Computed values

tetragonal KNa₂VO₄ (I4̄2m), at a pressure of 2.5 GPa; HSE06; volume change -5.470 %
tetragonal Ag₃Cu (I4/mmm); LDA (remark: doubtful: it includes the strain energy of another functional's geometry); E_f 0.10 eV atom⁻¹